| Compound | Symmetry | System | Method | Remark | Isotropic hyperfine constant a(²⁹Si) [MHz] | Axial spin-dipolar term b of the ²⁹Si A-tensor (A∥ = a_iso + 2b) [MHz] |
|---|---|---|---|---|---|---|
| 3C-silicon carbide | F-43m, No. 216 | zinc dopant on a silicon site (Zn_Si), 3C polytype, charge 0, spin 1, about C3v symmetry, nucleus: Si with 4 C at 1.87 to 1.90 Å, 1.87 Å from the atom with the most spin, mean of 6 alike | HSE06 | the isotropic part lacks core polarization | 9.72 | -0.76 |
| silicon (Si) | - | gold–antimony complex (Au_Si–Sb_Si), charge 0, spin 1, about C3v symmetry, nucleus: Si with 3 Si at 2.33 to 2.35 Å and 1 Sb at 2.53 Å, 4.17 Å from the atom with the most spin, mean of 3 alike | HSE06 | the ground state is unsure; the isotropic part lacks core polarization | -2.16 | -1.19 |